Simulation summary

| Crystal | Space group | System | Method | Remark | Result |
|---|---|---|---|---|---|
| RuWO₅ | Pmma, #51 | neutral vacancy on the O sublattice (V_O) (next to 2 Ru), 28 atoms per supercell | r2SCAN meta-GGA | - | mean outward relaxation of the nearest neighbours around the defect 0.080 angstrom; largest atomic shift in the host crystal 0.186 angstrom |
| CdHg₂S₃ | Cc, #9 | - | Stillinger-Weber (force field) | without LO-TO splitting | highest optical phonon frequency at Γ 362 cm⁻¹ |
| LaPd2GaGe | P4/nmm | - | r²SCAN+rVV10 | - | heat of formation -0.90 eV atom⁻¹ |
| MoPd₅ | Cmmm, #65 | neutral Pd-on-Mo antisite (Pd_Mo), 36-atom cell, Mo-rich growth conditions | r2SCAN meta-GGA | - | ΔEf -0.24 eV |
| Cd₆S₂Se₃Te | Cm, #8 | As dopant on a Se site (As_Se) (site 2 of 3), 1 in every 9 substituted | HSE06 hybrid DFT | - | calculated maximum gap around the Fermi energy 1.093 eV; calculated energy of the lowest unoccupied state relative to the highest occupied state 0.000 eV |
| ScCu₂Si | Cmcm, #63 | neutral vacancy on the Cu sublattice (V_Cu), 32 atoms per supercell | r2SCAN meta-GGA | - | mean outward relaxation of the nearest neighbours around the defect 0.009 angstrom; largest atomic shift in the host crystal 0.326 angstrom |
| In₂Ga₂P₃As | P3m1, #156 | (11-20) surface plane, d_slab = 6.0 Å | GGA-PBEsol | - | CBM depth below vacuum 4.48 eV |
| Pd₂AgZn₆ | P-62m, #189 | (10-10) surface plane, d_slab = 6.4 Å | r2SCAN meta-GGA | - | average nearest-neighbor distance 2.599 angstrom; extent of the slab's atomic coordinates along the surface normal 4.733 angstrom; shortest interatomic contact 2.518 angstrom |